Simulation summary

Q: What does r²SCAN on HSE06 geometries give for N on the O site paired with Sc on the Hf site in HfZrO4 in Pc (polar orthorhombic phase, Hf and Zr in alternate (001) planes, charge +1, spin 1/2, on the O site with 2 Hf and 1 Zr at a mean 2.11 Å, about C1 symmetry, nucleus: O with 2 Hf at 2.12 to 2.29 Å and 2 Zr at 2.16 to 2.19 Å, 2.52 Å from the atom with the most spin)?
A: The eQV_zz/h at the ¹⁷O nucleus is -1.53 MHz and the Voronoi spin population of the atom is 0.016 electrons.

Task: estimate the r²SCAN+rVV10 result for a shorted capacitor of polar (Pca21) Hf0.5Zr0.5O2 (001) between Mo(110) electrodes (8 cation planes thick, ordered alloy, bcc Mo strained to fit the film, abrupt single-domain model, polarization counted from cubic fluorite, polarized from bottom to top, with one added H atom between cation planes 2 and 3 from the bottom, one per 79 Å², neutral cell, planes counted from the interface that the polarization points away from) (remark: not checked against measurements).
Answer: shift of the local bands in cation layer 1 caused by the defect, measured from the Fermi energy -0.13 eV, shift of the local bands in cation layer 2 caused by the defect, measured from the Fermi energy -0.28 eV, shift of the local bands in cation layer 3 caused by the defect, measured from the Fermi energy -0.23 eV, shift of the local bands in cation layer 4 caused by the defect, measured from the Fermi energy -0.20 eV, shift of the local bands in cation layer 5 caused by the defect, measured from the Fermi energy -0.13 eV and shift of the local bands in cation layer 6 caused by the defect, measured from the Fermi energy -0.09 eV

Q: What does rev-vdW-DF2 give for the band of the antisymmetric N-H stretch of weakly hydrogen-bonded NH2 bonded to Hf and Si (one mode per cell) at the reacting site before the step N-H* + N-HfCl3* → (N)2HfCl2* + HCl (earlier: HfCl4 binds at N-H and loses Cl as HCl) on β-phase Si3N4 (0001) surface with areal densities of 6.0 NH2/nm² and 6.0 NH/nm² (1.5 nm² surface cell) (remark: such values missed their lab check in r2SCAN+rVV10)?
A: The ω_harm is 3447 1/cm.

Task: estimate the HSE06 hybrid DFT result for a Si atom (bonded to 3 O at 1.60 to 1.72 Å and 1 N at 1.73 Å; 1.5 Å from the defect's centre; 1.0 Å into the amorphous SiO2 from the interface at the N face (000-1) of GaN) at an O vacancy (charge +2; 1.7 Å into the amorphous SiO2 from the interface at the N face (000-1) of GaN) in a stack of SiO2 on polar GaN surfaces (remark: one small model of the interface; atoms move off their sites).
Answer: IAO partial charge on Si in the ground state 1.72 e

Task: estimate the ωB97X-D3(BJ) result for the vapor-phase ligand metathesis of SnH2(CH3)2 with AlH3 giving SnH3(CH3) and AlH2(CH3).
Answer: distance between the Sn and C atoms of the reacting bond in the first reactant 2.13 angstrom, Sn-C Mayer BO (reacting bond, reactant 1) 1.03, Sn Hirshfeld charge (first reactant) 0.43 e, Al–H bond length (reacting bond, second reactant) 1.59 angstrom, Al–H Mayer bond order in the second reactant (reacting bond) 0.95 and net atomic charge of Al in the second reactant from Hirshfeld analysis 0.49 e

Q: What does r²SCAN on r²SCAN+rVV10 geometries give for a C atom (bonded to 2 H, N and C; C-N 1.46 Å, C-C 1.53 Å; one of 3 alike) of intact adsorbed Hf(NEtMe)4 on bare bixbyite In2O3(111) (coverage 0.56 per nm²)?
A: The ground-state Bader charge of C is 0.46 e, the Bader charge on C in the core-hole state, including the charge of the hole is -0.71 e, the adsorbate's uptake of Bader electrons in response to core ionisation (overstates the charge transfer) is 0.16 and the max–min spread in initial-state C 1s chemical shifts among like atoms is 0.34 eV.

Q: What does r2SCAN meta-GGA give for N on C's site next to a vacancy of C in 4H-SiC in P63mc (on the hexagonal site of C and the quasi-cubic site of C, net spin 1 μB at charge +2 and 0 μB at charge +1) (remark: a lower electronic state was found; the pair isn't bound at some charges; the carrier changes its orbital on the way; such barriers missed their lab check, and real ones can be far lower)?
A: The hole capture barrier Eb (classical, CCD, initial charge state q = +1) is 0.04 eV and the Marcus barrier for valence-band hole capture by the +1 charge state is 0.03 eV.

Q: What does rev-vdW-DF2 give for the band of the O-H stretch of hydrogen-bonded OH bonded to two Hf (the lower in wavenumber of 2 such; one mode per cell) at the reacting site after the step O-H* + SiCl4 → O-SiCl3* + HCl on hydroxylated m-HfO2(-111) with 2.3 terminal and 2.3 bridging OH groups per nm² (1.3 nm² surface cell) (remark: such values missed their lab check in r2SCAN+rVV10; the product may have lower forms)?
A: The ω_harm is 3064 1/cm.